First-principles data

According to harmonic transition-state theory on rev-vdW-DF2, the reaction Mo(N(CH3)2)* + O* → Mo(CH3NCH2)* + OH* on Mo(321) (remark: this method missed its lab check on barriers) has a base-10 logarithm of the per-site forward rate constant in s⁻¹ at 200 °C and unit coverages of 0.5, a base-10 logarithm of the per-site forward rate constant in s⁻¹ at 300 °C and unit coverages of 2.5, a base-10 logarithm of the per-site forward rate constant in s⁻¹ at 400 °C and unit coverages of 4.0 and a log10 of the reverse rate constant in s⁻¹ at 300 °C, per site at unit coverages of 2.8.
According to harmonic transition-state theory on rev-vdW-DF2, the reaction SiH4* + F* → SiH3* + HF* on Si-terminated NbSi2(10-12) (remark: this method missed its lab check on barriers) has a base-10 logarithm of the per-site forward rate constant in s⁻¹ at 200 °C and unit coverages of -2.3, a base-10 logarithm of the per-site forward rate constant in s⁻¹ at 300 °C and unit coverages of 0.5, a base-10 logarithm of the per-site forward rate constant in s⁻¹ at 400 °C and unit coverages of 2.5 and a log10 of the reverse rate constant in s⁻¹ at 300 °C, per site at unit coverages of 7.7.